DFT results

wurtzite zinc oxide, nearest-neighbor Cu<sub>Zn</sub>–v<sub>O</sub> pair, charge 0, spin 1/2, about Cs symmetry, nucleus: Zn with 3 O at 2.01 Å, 3.03 Å from the atom with the most spin, mean of 2 alike | PBEsol on HSE06 geometries (remark: this charge is never the stable one; not a gapped ground state in this method; the isotropic part lacks core polarization) | isotropic hyperfine coupling constant of ⁶⁷Zn: 35.9 MHz | axial component (A∥ − A<sub>iso</sub>)/2 of the ⁶⁷Zn hyperfine tensor: -0.98 MHz